First-principles data

| Crystal | Symmetry | Functional | Result |
|---|---|---|---|
| AgCuScF₆ | C2/c | r²SCAN+U | magnetization 0.090 T |
| Sr₂Ag₃Ga₄Al | P-4m2 | DFT-r2SCAN | shear modulus of elasticity 27.0 GPa; Young's modulus E 70.8 GPa; Poisson's ratio 0.31; density 6.20 g cm⁻³; bulk modulus 62.4 GPa; universal anisotropic index 0.34 |
| BaSr2Mg2Ga2 | R-3m | DFT-r2SCAN | electric field gradient Vzz at Ga 3.96 ×10²¹ V/m²; electric field gradient asymmetry η at the gallium nucleus 0.00; modulus of the gallium nuclear quadrupole coupling e²Qq/h 16.4 MHz; frequency of the uppermost Ga NQR line 8.20 MHz |
| MnRh₄Sn₂ | R-3m | DFT-r2SCAN | total magnetic moment per atom 0.0 μB per atom |